We ran PET-MAD-S 1.6 (machine-learned potential) on hafnium silver zinc nitride (Hf₄AgZnN₂) (space group No. 187) and found that its volume is 16 Å³ per atom.